Computed values

compound; space group; theory; remark; incompressibility [GPa]
ZrPt2Ag; I4/mmm; HSE06; -; 196
Ga6PAs4Sb; Pmm2; r2SCAN; -; 71
LiIrAs2O6; R3; HSE06; doubtful: it relaxed to a cell whose proportions differ from the given one's by over 8%; 35
B2Al4P3As3; P3m1; PET-OMAD-S (machine-learned potential); -; 85
Ca2AlSn3Ge4; Cm; PET-MAD-S 1.6 (machine-learned potential); doubtful: it relaxed to a cell whose proportions differ from the given one's by over 8%; 45
Sc2O2Se; P-3m1; HSE06; -; 138
LiYAuIn; F-43m; PBEsol; -; 84
Al6BSb7; R3m; PBEsol; -; 57
Pb2HgO2I2; C2/m; LDA; -; 39
SrAl2S4; I422; PBEsol+SOC; -; 40
Y2ZnAl; Amm2; PET-OMAD-S (machine-learned potential); -; 56
LuSc5N6; P-3m1; PBEsol; -; 207
Ba2CaMgN8; C2; HSE06; -; 37
Sc4C2SbAs; P-6m2; PET-OMat-S (machine-learned potential); -; 101
Ir7Zn; Fm-3m; PBEsol; -; 348
Ta3Mo2; R-3m; PBEsol; -; 237